Computed values

Compound & Symmetry & Method & Result \\
\hline
LiNa$_{3}$O$_{8}$Ru$_{4}$ & C2/m, #12 & PBEsol & ΔH$_{f}$ -1.04 eV per atom \\
BaCa$_{3}$N$_{2}$Sb$_{2}$Zn$_{2}$ & Pm, #6 & HSE06 & atomic volume 23.8 A^3/atom \\